Within DFT (r2SCAN), Al1 Rh1 Sc1 (space group Pnma, no. 62) is found to have a C44 of 57.7 GPa, a C55 of 37.0 GPa and a C66 of 33.3 GPa. Ce3 O16 Sr1 V4 (space group P-4m2, no. 115) was studied in r2SCAN+U, where its volume per atom equals 14.6 Å³ per atom. Al1 Rh2 Y2 Zn1 (space group Ibam, no. 72) was studied in DFT (r2SCAN), where its nearest-neighbour bond length d(Rh–Al) equals 2.53 Å, its nearest-neighbour bond length d(Rh–Zn) equals 2.65 Å and its nearest-neighbour bond length d(Y–Rh) equals 2.91 Å. F8 Ga1 Na1 Sn2 (space group P-1, no. 2) was studied in r2SCAN shifted to the HSE06 gap, where its photon energy at which the direct absorption coefficient reaches 1 μm⁻¹ equals 4.40 eV, its calculated absorption edge offset above Eg equals 0.17 eV, its photon energy at which the direct absorption coefficient reaches 10 μm⁻¹ equals 4.52 eV, its α_dir(589 nm) equals 0.00 per μm and its theoretical maximum power conversion efficiency of a 0.5 μm thick solar cell from direct absorption equals 0.0 %. Within r2SCAN shifted to the HSE06 gap+SOC, Fr2 I6 Tl1 Y1 (space group Fm-3m, no. 225) is found to have a RI (long-wavelength limit) of 1.99, an ε∞ of 3.96, a n(589 nm) of 2.09, an Abbe no. of 13, a photon energy at which the direct absorption coefficient reaches 1 μm⁻¹ of 3.48 eV and a calculated absorption edge offset above Eg of 0.00 eV. Al5 Ca1 Zn2 (space group Immm, no. 71) was studied in DFT (r2SCAN), where its C11 equals 95.6 GPa, its C12 equals 52.4 GPa, its C13 equals 41.7 GPa, its C22 equals 137 GPa, its C23 equals 64.5 GPa and its C33 equals 107 GPa. Au8 In3 Sr3 (space group C2/m, no. 12) was studied in DFT (r2SCAN), where its C44 equals 27.8 GPa, its C55 equals 19.9 GPa, its C66 equals 21.1 GPa, its C15 equals -8.1 GPa, its C25 equals -1.8 GPa and its C35 equals -4.6 GPa. Ag1 Al2 Mg1 (space group Cmcm, no. 63) was studied in DFT (r2SCAN), where its bulk modulus K equals 80 GPa. Within DFT (r2SCAN), N2 Ti1 Y1 (space group R-3m, no. 166) is found to have a reflectance at a wavelength of 450 nm of 20 %, a reflectance at a wavelength of 550 nm of 19 %, a reflectance at a wavelength of 633 nm of 24 % and a reflectance at a wavelength of 650 nm of 30 %. O9 Rb2 Si3 Sn1 (space group P6_3/m, no. 176) was studied in r2SCAN shifted to the HSE06 gap, where its refractive index at 589 nm (E ⊥ c) equals 1.62 and its refractive index n in the crystallographic c direction at λ = 589 nm equals 1.63. Cu1 Ga1 Zn4 (space group I4/mcm, no. 140) was studied in DFT (r2SCAN), where its Drude plasma energy ħΩ_p equals 6.52 eV, its vF,rms equals 9.58 ×10⁵ m/s, its product of electrical resistivity ρ and carrier mean free path λ equals 11.9 ×10⁻¹⁶ Ω m², its smallest principal plasma frequency equals 6.26 eV, its ωp,max equals 6.65 eV and its electrical resistivity times electron mean free path (ρ·λ) for transport along the best axis equals 11.4 ×10⁻¹⁶ Ω m². Ba2Cu2PaSe5 (space group C2/m) was studied in r2SCAN+rVV10, where its ΔEf equals -1.58 eV per atom. Tl2NpW3O12 (space group R-3m) was studied in DFT (r2SCAN), where its calculated smallest direct band-gap energy Eg,dir equals 0.90 eV and its calculated band-gap energy (incl. SOC) equals 0.56 eV. MoFeRhPt (space group I-4m2) was studied in DFT (r2SCAN), where its relative change in magnetic moment per unit volumetric strain, (dM/M)/(dV/V) equals 1.16 and its bulk modulus under hydrostatic loading equals 250 GPa. Sc5Cu2Al4 (space group Pbam) was studied in DFT (r2SCAN), where its mean Bader charge on scandium atoms equals 1.39 e, its mean Bader charge on copper atoms equals -1.75 e and its mean Bader charge on aluminum atoms equals -0.87 e. Within DFT (r2SCAN), Fe1 Mn3 Si4 Y2 (space group P-4m2, no. 115) is found to have a magnetic moment at the Fe site of 2.38 μB. Within DFT (r2SCAN), Mo2 Si5 Ti4 (space group Ibam, no. 72) is found to have an unscreened Drude plasma frequency ħω_p of 2.45 eV, a minimum unscreened plasma energy over polarizations of 1.18 eV, a lowest bulk plasmon energy of 19.75 eV, a solar absorptance at zero transmittance of 47 %, a luminous transmittance T_lum for a 10 nm thin film of 22 % and an energy width ΔE of the hyperbolic window of 0.00 eV. Ce1 P2 Se6 (space group P4_2/m, no. 84) was studied in r2SCAN+SOC, where its spin splitting of the valence band equals 0.00 meV, its k-linear spin-splitting coefficient of the valence band equals 0.00 eV Å, its SOC-induced conduction-band spin splitting equals 0.00 meV and its spin-splitting coefficient αCB equals 0.00 eV Å. La3 Ru1 Sn1 (space group Pm, no. 6) was studied in DFT (r2SCAN), where its relative change in magnetic moment per unit volumetric strain, (dM/M)/(dV/V) equals 2.63 and its bulk modulus under hydrostatic loading equals 50.9 GPa. C4H12N4O6 (space group C2/c, no. 15) was studied in r2SCAN+SOC, where its r2SCAN Eg w/ SOC equals 3.95 eV. Within DFT (r2SCAN), Al1 Au1 Ca1 (space group Pnma, no. 62) is found to have a C11 of 121 GPa, a C12 of 37.1 GPa, a C13 of 58.4 GPa, a C22 of 133 GPa, a C23 of 62.9 GPa and a C33 of 100 GPa. Cs4 Pa1 S8 Y3 (space group R-3m, no. 166) was studied in r2SCAN+rVV10, where its volume per atom equals 28.7 Å³ per atom. Li8 Se6 Th1 (space group R-3, no. 148) was studied in DFT (r2SCAN), where its average Bader volume of Li equals 3.9 Å³, its average Bader volume of Th equals 21.6 Å³ and its average Bader volume of Se equals 42.5 Å³. Within DFT (r2SCAN), C1 Sn2 Ti4 (space group I4/mmm, no. 139) is found to have a nearest-neighbour bond length d(Ti–C) of 2.07 Å and a nearest-neighbour bond length d(Ti–Sn) of 2.87 Å.